First-principles data

crystal; symmetry; system; functional; remark; elastic Debye temperature [K]
Cu2PbTe3; Imm2; at 2 GPa; DFT (r2SCAN); -; 161.8
SnZnO3; R32; -; DFT (r2SCAN); -; 446.7
BiYTl2S4; P2/m; -; AM05; -; 222.2
Ni2FeSb; Fm-3m; -; DFT (r2SCAN); not the ground state; 295.6
CdMoHf2; P4/mmm; -; DFT-PBEsol; -; 254.6
ZnMg3Se3Te; Pmm2; -; DFT-PBEsol; -; 230.2
Al5Pt2Ti; P2/m; -; hybrid DFT (HSE06); -; 355.8
ZrKTe2; R3m; -; DFT (r2SCAN); -; 214.4
B4P3As; Amm2; -; SevenNet-l3i5 (machine-learned potential); -; 613.8
VNiSi; P-62m; -; SevenNet-l3i5 (machine-learned potential); not the ground state; 485.0
AgSrTeBr; P4/nmm; on the lattice of SrAgTeCl; DFT-PBEsol; -; 177.4
Co2CrMn5Mo4; C2/m; -; DFT-PBEsol; -; 564.3